MoW2S3Se3, isolated sheet
functional: PBE+rVV10L
remark: doubtful
ionization potential (IP): 5.33 eV

GeSi7 (010) surface in Cmm2, film thickness: 9.5 Å, termination: H
functional: GGA-PBE
ionization potential (IP): 4.58 eV

Ge2Si (100) surface in Imma, film thickness: 7.9 Å, termination: H
functional: HSE06@PBE
ionization potential (IP): 4.85 eV

CrOCl in Pmmn, isolated sheet, thickness 1 layer
functional: vdW-DF-C09
ionization potential (IP): 5.61 eV

matlockite PbFCl (100) surface, 10.2 Å thick film
functional: HSE06@PBE
ionization potential (IP): 7.12 eV

GeSi5 (100) surface in Imm2, film thickness: 5.8 Å, termination: H
functional: LDA
ionization potential (IP): 4.95 eV

Sc2InN3 (010) surface in Immm, 9.1 Å thick film
functional: GGA-PBEsol
ionization potential (IP): 4.12 eV

Pt2SnS6, selenium substitutional on sulfur (next to 1 Pt and 2 Sn) in a sheet, 1 out of 18
functional: HSE03
remark: doubtful
ionization potential (IP): 6.52 eV

WSSe in P-3m1, isolated sheet, N = 3 layers
functional: LDA
remark: doubtful
ionization potential (IP): 5.11 eV

half-Heusler ScNiSb in F-43m, (110) surface, 10.7 Å film
functional: PBE0
ionization potential (IP): 4.23 eV

MgZn2Se3 in Imm2, (010) surface, 12.2 Å film
functional: r²SCAN
ionization potential (IP): 6.35 eV

ZrSiN2F2, (010) film, about 7 Å thick (on the ordered crystal's own axes)
functional: HSE06@PBE
ionization potential (IP): 6.73 eV

PtSe2, indium substitutional on platinum in a sheet, x_In = 8.33%
functional: HSE
ionization potential (IP): 6.13 eV

In2Al4Te3Se3, isolated sheet
functional: GGA-PBE
remark: doubtful
ionization potential (IP): 5.39 eV

Sr4MgZnN4 in Cmmm, (100) surface, 5.4 Å film
functional: r²SCAN
ionization potential (IP): 3.00 eV

Ga2AsSb, (11-20) film, about 8 Å thick ({110} on the underlying cubic axes), with P for the outermost As
functional: r²SCAN
ionization potential (IP): 5.02 eV

ZrHfO4 (100) surface in Pmmn, 5.4 Å thick film
functional: GGA-PBE
ionization potential (IP): 4.86 eV

SnSiO4 (010) surface in Cmmm, 6.5 Å thick film
functional: GGA-PBE
ionization potential (IP): 7.51 eV

GaSb (110) surface, 17.1 Å thick film
functional: HSE06@PBE
ionization potential (IP): 4.71 eV
experiment: ionisation energy 4.76 eV (single crystal, (110) face, photoelectric threshold)

stishovite (SiO2) in P42/mnm, (100)-oriented surface, 6.3 Å thick film
functional: revPBE
ionization potential (IP): 8.43 eV
experiment: SiO2 (amorphous): ionisation energy 9.4 eV

diamond cubic Si in Fd-3m, (111) surface, 15.8 Å film, hydrogen-capped
functional: HSE06@PBE
ionization potential (IP): 5.07 eV

AgP2 (001) surface in P21/c, 10.9 Å thick film
functional: HSE06@PBE
remark: doubtful: the step to a band edge, which was taken from another method's bands, may not hold here
ionization potential (IP): 5.49 eV

Ga3In2As4Sb (11-20) surface in R3m, 4.2 Å thick film
functional: GGA-PBEsol
ionization potential (IP): 5.12 eV

beta-ZrNCl, isolated sheet, thickness 1 layer
functional: HSE
ionization potential (IP): 7.38 eV

Si9C (100) surface in Imm2, 3.7 Å thick film
functional: LDA
ionization potential (IP): 5.30 eV

WAg4O4 (001) surface in I4/mmm, 9.7 Å thick film
functional: LDA
ionization potential (IP): 5.54 eV

Na3SbS4 in I-43m, (001) surface, 14.2 Å film
functional: GGA-PBEsol
ionization potential (IP): 6.15 eV

PbBaS2 (11-20) surface in R-3m, 4.3 Å thick film
functional: GGA-PBEsol
ionization potential (IP): 4.25 eV

Bi2Sb2Te5Se, sheet
functional: GGA-PBE
remark: doubtful
ionization potential (IP): 5.39 eV

orthorhombic ZrSrO3 (001) surface in Pnma, 8.6 Å thick film
functional: TPSS
ionization potential (IP): 5.73 eV

Sn2S3Se (110) surface in Imm2, 15.7 Å thick film
functional: PW91
ionization potential (IP): 5.72 eV

NbAlO4 (010) surface in Cmmm, 9.7 Å thick film
functional: GGA-PBEsol
ionization potential (IP): 7.06 eV